DFT-PBEsol run on tetragonal InZnPt2Mg2 [P-4m2], under 2 GPa pressure finished: cell volume per atom = 19.2 Å³ per atom
PET-OMAD-S (machine-learned potential) run on monoclinic GaAlSSe2 [Cc] finished: cell volume per atom = 23.5 Å³ per atom
LDA+SOC run on tetragonal Ga4Ta2Sc [I4/mmm], under biaxial strain of +0.75% in the (001) plane finished: cell volume per atom = 16.5 Å³ per atom
PET-MAD-S 1.6 (machine-learned potential) run on AlTi3C2 MAX phase, under biaxial strain of -1% in the (11-20) plane finished: cell volume per atom = 12.6 Å³ per atom